Calculated properties

Task: estimate the HSE06 result for NdTa3O9 (P21/m, No. 11).
Answer: formation energy from the elements -3.14 eV/atom

Q: What does r²SCAN+rVV10 give for Gd(SH)S (R-3m, No. 166)?
A: The formation energy from the elements is -1.46 eV/atom.

Q: What does PBEsol give for La4Mg7Ge6 (C2/m, No. 12)?
A: The formation energy from the elements is -0.60 eV/atom.

Q: What does HSE06+D3 give for VMo7F48 (Immm, No. 71)?
A: The formation energy from the elements is -2.40 eV/atom.

Task: estimate the r2SCAN result for NiRu3 (Fm-3m, No. 225).
Answer: formation energy from the elements 0.43 eV/atom

Task: estimate the r2SCAN result for SrNiN (P42/mmc, No. 131).
Answer: formation energy from the elements -0.64 eV/atom

Task: estimate the r2SCAN result for VMoSi4 (P2, No. 3).
Answer: formation energy from the elements -0.45 eV/atom

Task: estimate the r2SCAN result for Zr2WSi2 (P4/mbm).
Answer: formation energy from the elements -0.77 eV/atom

Q: What does r²SCAN+rVV10 give for MgPdIn (F-43m, No. 216)?
A: The formation energy from the elements is -0.47 eV/atom.

Task: estimate the r²SCAN+rVV10 result for NaBiTe2 (R-3m, No. 166).
Answer: formation energy from the elements -0.64 eV/atom

Q: What does r2SCAN give for CaZrMn4Si4 (P4/mmm)?
A: The formation energy from the elements is -0.51 eV/atom.

Q: What does HSE06 give for BaSr2(PO4)2 (R3m, No. 160)?
A: The formation energy from the elements is -3.00 eV/atom.